First-principles data

reaction Al(CH3CH(CH3)O)(C2H5)2* → Al(CH3CH(CH3)O)(C2H5)* + C2H5* on Al-terminated γ-TiAl(110) by RPBE//rev-vdW-DF2 -> activation barrier from the adsorbed reactant 0.09 eV, energy of the transition state relative to the gas-phase reactant -0.52 eV
a shorted capacitor of wurtzite AlN (0001) between C-ended TaC(111) electrodes, 8 cation planes thick, rock-salt TaC strained to fit the film, abrupt single-domain model by LDA on r²SCAN+rVV10 geometries (remark: the same calculation in r2SCAN+rVV10 missed its lab check; includes any change in the interface's bonding) -> change in the electron barrier on polarization switching (pointing away from the electrode minus toward it) -1.55 eV